First-principles data

r²SCAN run on amorphous ternary oxide containing indium and gallium in a mole ratio of 3 to 1, O atom (bonded to 1 In and 2 Ga; 3.44 Å from the defect) at an O vacancy holding one H (charge -1; as H on metal; the missing O was bonded to 1 In and 2 Ga; nearest metals Ga at 1.7 Å, Ga at 1.9 Å, In at 2.0 Å, In at 3.2 Å and Ga at 3.2 Å) (remark: not checked against measurements; a learned potential made the glass; it may ionize in a larger cell; metals trap two of the electrons, and in HSE06 such forms are almost never as stable as charge +1; without the cell's charged background, about 0.2 eV higher per unit of positive charge; with the core hole its sign may differ) finished: initial-state O 1s core-level shift (CLS) from the mean O binding energy in the defect-free film = -0.38 eV, initial-state ΔBE(O 1s) vs. the same atom without the defect = -0.08 eV
r²SCAN run on Gd-substituted wurtzite Al0.83Sc0.17N (4.17% cation-site substitution), zero external stress, random alloy modelled by one Al38Sc8Gd2N48 SQS finished: open-circuit longitudinal sound velocity along the c axis = 9.27 km s⁻¹